crystal & case & theory & remark & reaction barrier referenced to the separately adsorbed reactants [eV] \\
\hline
reaction Rh(EtCp)(cod)* + H* → Rh(cod)* + EtCpH* on Rh(211) & EtCpH: 1-ethylcyclopentadiene, cod: 1,5-cyclooctadiene & r2SCAN+rVV10//rev-vdW-DF2 & the same calculation in rev-vdW-DF2 missed its lab check; the barrier may be far too high, as the path may not begin at the reactant's lowest pose; only an estimate, as no saddle converged; the slab's lower magnetic state isn't used & 1.51 \\
reaction Ru(EtCp)(dmpd)* + O* → Ru(dmpd)* + cyclo[C(CH2CH3)(O)CHCHCHCH]* on Ru(0001) precovered with 5.0 O per nm² & 1.59 nm² cell, dmpd: 2,4-dimethylpentadienyl & r2SCAN+rVV10//rev-vdW-DF2 & the same calculation in rev-vdW-DF2 missed its lab check on clean surfaces' barriers; a lower path, on which other bonds change too, may exist; DFT didn't follow the whole path & 2.09 \\
the reaction BCl* + H* → HCl* + B* on Mo(321) & - & r2SCAN+rVV10//rev-vdW-DF2 & the same calculation in rev-vdW-DF2 missed its lab check; only an estimate, as no saddle converged & 3.25 \\
CH2CCHC* + O* -> CHCCHC* + OH* on Ir (111) & - & optB88-vdW//rev-vdW-DF2 & the same calculation in rev-vdW-DF2 missed its lab check; a much lower path may exist & 1.58 \\
H* + RuCl2* → HCl* + RuCl* on Al-terminated RuAl(100) & - & optB88-vdW//rev-vdW-DF2 & the same calculation in rev-vdW-DF2 missed its lab check; only an estimate, as no saddle converged & 1.60 \\
the reaction CH2CHO* + O* → CHCHO* + OH* on W(110) & - & rev-vdW-DF2 & this method missed its lab check & 1.34 \\
surface reaction AlH3Cl* + TiCl3* → TiHCl3* + AlH2Cl* on the Al-terminated γ-TiAl(110) surface & - & rev-vdW-DF2 & this method missed its lab check; a bond is so stretched that an adsorbate may be little more than its pieces & 0.11 \\
the reaction CH2C(O)CHNCH* + O* → CH2C(O)CHNC* + OH* on Cu(111) & - & r2SCAN+rVV10//rev-vdW-DF2 & the same calculation in rev-vdW-DF2 missed its lab check & 0.41 \\
β-Mo2N(001) surface reaction MoO(NH2)(OH)(ad) + H(ad) → MoO(NH2)(ad) + H2O(ad) (Mo/N termination) & - & RPBE//rev-vdW-DF2 & the saddle is only one stage's, and another may be higher; a much lower path may exist; DFT didn't follow the whole path & 1.54 \\
the reaction CH3CO* + O* → CH2CO* + OH* on Ni(111) & - & RPBE//rev-vdW-DF2 & the barrier may be too low, as DFT didn't follow the whole path & 1.20 \\
reaction H2O* + O* → 2 OH* on Si-terminated C49-TiSi2(021) (axes a < c < b) & - & optB88-vdW//rev-vdW-DF2 & the same calculation in rev-vdW-DF2 missed its lab check & 0.08 \\